Computed values

We ran SCAN on SnZnS2 in P-4m2 and found that its theoretical Eg is 0.23 eV.
We ran DFT (LDA) on TiSi3C4 in P-4m2 (-2% isotropic strain within the (001) plane) and found that its theoretical Eg is 0.83 eV.
We ran DFT-PBE on ordered Nb0.5Ta0.5Co3 in P-6m2 and found that its theoretical Eg is 0.00 eV.
We ran HSE06@PBE on layered hexagonal MgMoN2 (at 4 GPa) and found that its theoretical Eg is 1.38 eV.